Computed values

Compound & Symmetry & System & Theory & Remark & Result \\
\hline
Al$_2$Ga$_3$P$_2$Sb$_3$ & R3m & [11$\bar{2}$0]–[1$\bar{1}$00] shear strain: +4.5% & PET-OMat-S (machine-learned potential) & - & E$_{strained}$ − E$_{unstrained}$ 5.625 meV per atom; shear stress σ$_s$ 1.545 GPa \\
Sn$_2$TiHf & P4/mmm & - & PBEsol+DMFT & - & computed band gap E$_g$ 0.00 eV \\
SnIn$_2$CaO$_6$ & R3 & pressurized to 3 GPa & r2SCAN meta-GGA & without LO-TO splitting & ω$_{max}$(Γ) 633 cm-1 \\
AgSbSe & Pnma & - & r2SCAN meta-GGA & - & a-axis lattice constant 12.84 angstrom; b-axis lattice constant 4.335 angstrom; unit-cell parameter c 6.368 angstrom; density ρ 5.785 g cm⁻³; mean nearest-neighbour distance 2.594 angstrom \\